First-principles data

D022 tantalum trialuminide / r²SCAN / lattice constant a: 3.835 Å / lattice constant c: 8.506 Å / density: 6.951 g/cm³ / mean distance to the nearest neighbour: 2.712 Å / mean distance from Al to its 12 nearest neighbours: 2.813 Å; vs measured: a = 5.433 Å (D0_22 type, larger face-centred cell), density 7.02 g/cm³ (given as specific gravity)
monoclinic diarsenic triselenide (space group P2_1/c), -3% strain along [001], no Poisson relaxation / rVV10 (remark: without LO-TO splitting) / top optical phonon: 258 cm-1
LuLa3S6 (space group P3m1) / GGA-PBEsol / hole mass (harmonic mean over directions): 0.474 m_e / shear modulus (Hill average): 18.90 GPa / Young's modulus (Hill average): 51.68 GPa / elastic constant C11: 101.9 GPa / elastic constant C12: 70.56 GPa
LaLuNb2O8 (space group Cm), +2% biaxial strain in the (001) plane, other dimensions held / HISS / computed smallest direct gap: 5.289 eV
hexagonal dilithium peroxide (space group P6_3/mmc), uniaxial [11-20] strain of -1% / GGA-PBEsol (remark: doubtful) / lattice thermal conductivity along the c axis at 300 K: 5.095 W/(m K)
InSc3Sr2O8 (space group Cm), (100) biaxial strain, ε = +2.25% / B3LYP / volume: 13.5 Å³/atom
2H-YCuO2 (space group P63/mmc), -1.6% biaxial strain in the (10-10) plane / HSE06 / computed band gap: 3.86 eV; vs measured: unstrained YCuO2 (phase not stated): optical gap 3.5 eV
AlPt2Mg (space group I4/mmm) / r²SCAN / density of states within about 0.2 eV of the Fermi level: 0.237 states/eV per atom / mean Fermi velocity: 10.10 10⁵ m/s
Ge2Si (space group P-62m) / PET-OMat-S (machine-learned potential) / energy of formation: 0.40 eV/atom
MgCd2S2Te (space group P3m1) / HSE06 / computed band gap: 1.01 eV
SnPbSSe (space group P2/m) / PET-OMat-S (machine-learned potential) / energy of formation: -0.48 eV/atom
berndtite (stannic sulfide) (space group P-3m1), uniaxial [11-20] strain of +2.4% / DD-RSH-CAM / computed band gap: 2.26 eV; vs measured: SnS2 (P-3m1): band gap 2.22 eV (single crystal, n-type, grown by chlorine vapor transport)